## interstitial N atom in the vicinity of the a-Al<sub>2</sub>O<sub>3</sub>/a-InGaZnO<sub>4</sub> interface, 1.1 Å into the amorphous InGaZnO4 from interface 1, bonded to 1 Ga + 2 O at charge +3, bonded to 1 Al + 1 Ga + 1 O + 1 Zn at charge -1
DFT-r2SCAN results
remark: one site in one model; the glass itself may hold the carrier; a lower electronic state wasn't relaxed; the same calculation in HSE06 missed its lab check
defect level (+1/0) above E<sub>V</sub> of a-InGaZnO<sub>4</sub>: 1.42 eV